Compound	Space group	System	Theory	Remark	Formation energy from the elements [eV/atom]	measured
NbPtCu3Ni	R3m	-	LDA	doubtful: it includes the strain energy of another functional's geometry	-0.22	-
Sc4ZrRu5	P4/mmm	-	LDA	doubtful: it includes the strain energy of another functional's geometry	-0.54	-
Pd3Ni5	R-3m	-	LDA	doubtful: it includes the strain energy of another functional's geometry	0.10	-
Cs2PbSnGeTe4	Cm	-	PBEsol	-	-0.54	-
InGaP2	Cmmm	-	r²SCAN	-	-0.35	-
Ta3W3C2N4	P3m1	-	r²SCAN	-	-0.77	-
CdZn2STe2	P3m1	-	PBEsol	-	-0.49	-
MgCuAgTiS4	I-4	-	r²SCAN	-	-1.04	-
WSnS2Se2	Cm	-	r²SCAN+SOC	doubtful: it includes the strain energy of another functional's geometry	-0.28	-
BaSiSe3	C2/m	-	vdW-DF3-opt1	doubtful: it includes the strain energy of another functional's geometry	-1.14	-
Hf2ZrTi3In2	Fmmm	-	PBEsol	-	-0.18	-
SrCaMoAgO6	Cm	-	r²SCAN	-	-2.26	-
RuRh4Al5	P4/mmm	-	optB88-vdW	doubtful: it includes the strain energy of another functional's geometry	-0.92	-
Ca3Hf2SnN6	C2/m	-	LAK	-	-1.35	-
SrPb2O2Cl2	C2/m	-	SevenNet-l3i5 (machine-learned potential)	doubtful: it includes the strain energy of another functional's geometry	-1.71	-
LaAuGa2Al4	P4/mmm	-	LDA	doubtful: it includes the strain energy of another functional's geometry	-0.52	-
Rb2IrO2F4	C2/m	-	SevenNet-0 (machine-learned potential)	-	-1.85	-
BaSrLa2F10	I4/mmm	-	PBEsol+D3	doubtful: it includes the strain energy of another functional's geometry	-4.22	-
BPSe4	I-4	-	PET-OMat-S (machine-learned potential)	-	-0.09	-
Ru2Cu3Pt5Al4	Amm2	-	r²SCAN	-	-0.30	-
Hf3ZrGaSi	C2	-	PBEsol	-	-0.63	-
Hf4S7Se	Cm	sheet, 1L nanosheet	MACE-MPA-0+D3(BJ) (machine-learned potential)	-	-1.57	-
In3Se2S2	Imma	-	rMS-RPBEl	-	-0.39	-
Mg2Y3ScPd6	I4mm	-	PBEsol	-	-0.80	-
Co3NiAg2Al15	Cm	-	PBEsol	-	-0.14	-
Al2S3	I41md	-	r²SCAN	-	-1.24	Al2S3 (P61): formation enthalpy = -172.9 kcal/mol (298 K, combustion microbomb calorimetry)
Cu2AlBSe4	I-4	-	HSE06	-	-0.51	-
Ag2Cu2Al	P3m1	-	HSE06	-	0.01	-
Ag5Al	Cmmm	-	PBEsol	-	-0.06	-
Ta4V3C7	R-3m	-	PET-OMat-S (machine-learned potential)	-	-0.54	-
FePtPdNi	R3m	-	PET-OMat-S (machine-learned potential)	-	-0.05	-
Ti2Al	Pnma	-	r²SCAN	-	-0.34	-